formula & system & theory & remark & result \\
\hline
initially clean monoclinic WO$_{3}$(001) with 2.8 O per nm² each replaced by 2 Br & reaction O(surface) + 2 HBr(g) → 2 Br(surface) + H2O(g), 1.08 nm² slab cell & rev-vdW-DF2//r²SCAN+rVV10 & not checked against measurements & mean reaction energy (from zero up to this coverage) -0.64 eV; mean reaction energy (from 1.8 per nm² up to this coverage) -0.70 eV \\
Ge(100)-(2×1)-H with H–Ge–Ge–H dimers, after uptake of 1.6 O per nm² & reaction O(g) → O(surface), 1.28 nm² slab cell & RPBE//r²SCAN+rVV10 & r2SCAN+rVV10 missed its lab check on metals; a rebuilt layer, which a real surface needn't reach & mean reaction energy (from zero up to this coverage) -5.13 eV \\
InP(110) + 5.4 I/nm² (adsorbed on the bare surface) & reaction HI(g) → I(surface) + 1/2 H2(g), 1.47 nm² slab cell & RPBE//r²SCAN+rVV10 & r2SCAN+rVV10 missed its lab check on metals; a rebuilt layer, which a real surface needn't reach & mean reaction energy (from zero up to this coverage) -0.83 eV \\
Si(111) slab with I surface coverage of 7.8 atoms per square nanometre, built from the bare (2×2) surface with adatoms and rest atoms & reaction 1/2 I2(g) → I(surface), 1.53 nm² slab cell & RPBE//r²SCAN+rVV10 & r2SCAN+rVV10 missed its lab check on metals; a rebuilt layer, which a real surface needn't reach & mean reaction energy (from zero up to this coverage) -1.06 eV; mean reaction energy (from 5.2 per nm² up to this coverage) -0.37 eV \\
11.2 H/nm² adsorbed on the initially bare 4H-SiC (11$\bar{2}$0) surface & reaction H(g) → H(surface), 1.07 nm² slab cell & HSE06//r²SCAN+rVV10 & r2SCAN+rVV10 missed its lab check on metals & mean reaction energy (from zero up to this coverage) -3.56 eV \\
initially bare Co(0001), after adsorbing 9.5 H per nm² & reaction 1/2 H2(g) → H(surface), 0.63 nm² cell & rev-vdW-DF2//r²SCAN+rVV10 & r2SCAN+rVV10 missed its lab check & mean reaction energy (from zero up to this coverage) -0.56 eV; mean reaction energy (from 6.3 per nm² up to this coverage) -0.60 eV \\
I-covered Ir(100) at a coverage of 10.2 I atoms/nm², starting from the clean surface & reaction I(g) → I(surface), 1.18 nm² slab cell & rev-vdW-DF2//r²SCAN+rVV10 & r2SCAN+rVV10 missed its lab check; a rebuilt layer, which a real surface needn't reach & mean reaction energy (from zero up to this coverage) -2.46 eV \\
F-substituted SrO-terminated tetragonal SrTiO$_{3}$(001), initially bare, with 7.4 O per nm² each swapped for 2 F & reaction O(surface) + 2 HF(g) → 2 F(surface) + H2O(g), 1.21 nm² slab cell & r²SCAN+rVV10 & not checked against measurements; a rebuilt layer, which a real surface needn't reach & mean reaction energy (from zero up to this coverage) -2.47 eV; mean reaction energy (from 5.0 per nm² up to this coverage) -2.07 eV \\
HF/SnO$_{2}$(110) (rutile, 4.7 molecules nm⁻² adsorbed on the clean surface) & reaction HF(g) → HF(surface, split or whole), 1.29 nm² slab cell & RPBE//r²SCAN+rVV10 & not checked against measurements; sensitive to the slab's thickness & mean reaction energy (from zero up to this coverage) -1.31 eV; mean reaction energy (from 3.1 per nm² up to this coverage) -1.14 eV \\
initially bare Rh(111), after adsorbing 24.1 H per nm² & reaction H(g) → H(surface), 0.75 nm² cell & RPBE//r²SCAN+rVV10 & r2SCAN+rVV10 missed its lab check; a rebuilt layer, which a real surface needn't reach; r2SCAN+rVV10's magnetism here may be an artefact & mean reaction energy (from zero up to this coverage) -2.40 eV \\
HBr/GaAs(110) (6.7 molecules nm⁻² adsorbed on the clean surface) & reaction HBr(g) → HBr(surface, split or whole), 1.35 nm² slab cell & RPBE//r²SCAN+rVV10 & r2SCAN+rVV10 missed its lab check on metals; a rebuilt layer, which a real surface needn't reach & mean reaction energy (from zero up to this coverage) -0.59 eV; mean reaction energy (from 4.4 per nm² up to this coverage) 0.03 eV \\
hydroxylated monoclinic ZrO2(001), with 7.5 bridging OH per nm², after replacing 7.5 OH per nm² by Br & reaction OH(surface) + HBr(g) → Br(surface) + H2O(g), 1.07 nm² cell & r²SCAN+rVV10 & not checked against measurements & mean reaction energy (from zero up to this coverage) 0.09 eV; mean reaction energy (from 5.6 per nm² up to this coverage) 0.30 eV \\